We ran r2SCAN+rVV10 on TiTaNb2Mo4 [R-3m] (on the lattice of TiTaW2Mo4) and found that its electronic DOS in a window of about ±0.2 eV centered on the Fermi energy is 0.875 states/eV per atom.
We ran HISS+SOC on CaPdSiN [P4/nmm] (remark: doubtful: the k-mesh, or the interpolation on it, may be too coarse) and found that its electronic DOS in a window of about ±0.2 eV centered on the Fermi energy is 0.113 states/eV per atom.